Calculated properties

At the r2SCAN molecular dynamics level, the recoil ejection of HCl from the surface of α-cristobalite SiO2 (101) face, 4.9 single silanols per square nanometre, after adding 4.9 HCl units per square nanometre (HCl launched outward along the normal with 0.6858 eV, all its atoms at one velocity, no covalent anchoring, H sitting 0.34 Å lower than the highest atom, cell area 1.63 nm², 0 K, one run) shows a largest displacement in the slab (as the HCl comes clear) of 0.87 Å.